Calculated properties

r²SCAN on HSE06 geometries run on 4H-SiC (P63mc), S on C's site next to a vacancy of Si, 4H polytype, charge 0, spin 1, on the hexagonal site of C and the hexagonal site of Si, about Cs symmetry (remark: such values missed their lab check; not corrected for spin contamination) finished: spin-spin contribution to the zero-field splitting D = 2014 MHz, magnitude of the zero-field splitting parameter E (spin-spin contribution only) = 257 MHz